Calculated properties

Formula; System; Theory; Remark; Length of the Al–C bond [angstrom]; Al–Ge bond length to the surface [angstrom]; Height z (z = 0 at the top heavy atom of the adsorbate-free surface) [angstrom]
dimerized Ge(100) (2×1) with a monolayer of H, one on each dimer atom; "Al atom (in C2H6Al; bonded to 2 C, and to Ge of the surface) of the adsorbed product of the step Ge-H* + AlMe3 → Ge-AlMe2* + CH4, at a coverage of 0.78/nm²"; r²SCAN+rVV10; the product may have lower forms; 1.95; 2.47; 2.3